First-principles data

Q: What does r2SCAN meta-GGA give for ordered Mg<sub>0.75</sub>Zn<sub>0.25</sub>Te (P-43m, #215) (substrate: InSb(001))?
A: The misfit strain for the best simple lattice match to InSb(001) is 2.8 %, the misfit strain for the best symmetry-preserving match to InSb(001) is 2.8 % and the lattice mismatch strain with InSb(001) for the best simple match that retains symmetry is 2.8 %.